PdBa2PoO6 (space group Fm-3m, cubic) / r2SCAN meta-GGA / highest O NQR frequency 2.71 MHz
TiPtBa2O6 (space group Fm-3m, cubic) / r2SCAN meta-GGA / highest O NQR frequency 2.45 MHz
Cs2HgSnCl6 (space group Fm-3m) / r²SCAN+rVV10 / highest Cl NQR frequency 13.0 MHz
Ba2HoNbO6 (space group Fm-3m) / r2SCAN meta-GGA / highest O NQR frequency 0.216 MHz
ZrHg3O2F6 (space group P-3m1, trigonal) / r²SCAN+rVV10 / highest O NQR frequency 2.12 MHz / F-site V_zz 2.94 ×10²¹ V/m² / F-site field-gradient asymmetry parameter 0.84
MgBa2PoO6 (space group Fm-3m, cubic) / r2SCAN meta-GGA / highest O NQR frequency 2.20 MHz
double perovskite CuBiCs2Cl6 / r²SCAN+rVV10 / highest Cl NQR frequency 12.7 MHz
Rb2CdNpO6 (space group Fm-3m) / r2SCAN meta-GGA / highest O NQR frequency 1.31 MHz
double perovskite Ba2MnMoO6 (space group Fm-3m) / r²SCAN+U / highest O NQR frequency 0.363 MHz
ScNaRb2I6 (space group Fm-3m, cubic) / r²SCAN+rVV10 / highest I NQR frequency 94.9 MHz
Cs2LiUCl6 (space group Fm-3m) / r²SCAN+U / highest Cl NQR frequency 3.31 MHz
Cd3ZnS4 (space group P-43m) / r2SCAN meta-GGA / highest S NQR frequency 1.31 MHz
InZnCu2S4 (space group I-42m, tetragonal) / r2SCAN meta-GGA / highest S NQR frequency 3.68 MHz
NpHgPbBr6 (space group P-31c, trigonal) / r²SCAN+rVV10 / highest Br NQR frequency 44.2 MHz
NaLiCrCl6 (space group P312) / r²SCAN+U / highest Cl NQR frequency 11.3 MHz
Ba2GdNbO6 (space group Fm-3m) / r2SCAN meta-GGA / highest O NQR frequency 0.261 MHz